First-principles data

Compound & System & Theory & Result \\
\hline
zinc(II) selenide & (110) film, approximately 8 Å thick, with Te on the outermost Se sites & PBE0@PBE & IP 5.97 eV \\
(110)-oriented zinc blende aluminium phosphide surface & 3.9 Å thick & DFT (PBEsol) & surface energy 0.81 J/m2 \\